Crystal; Space group; Theory; Volume [Å³ per atom]
PtNi7Ge7Si; Cm; SevenNet-0 (machine-learned potential); 14